Computed values

clean (10-10) surface of AlN, reaction Ga(CH3)3(g) → Ga(CH3)2* + CH3* (dissociative adsorption; Ga(CH3)2 goes to the N atom and CH3 to the Al atom) at two top atoms that face each other across a trough (bare Al and bare N), 1.23 nm² cell / HSE06-D3(BJ)//r²SCAN+rVV10 (remark: not checked against measurements) / reaction energy (from the separated reactants to the product): -2.77 eV